DFT results

Task: estimate the DFT (PBEsol) result for Sb2RuAlO6 (#12).
Answer: mean distance between the ruthenium site and the 6 closest atoms 1.975 Å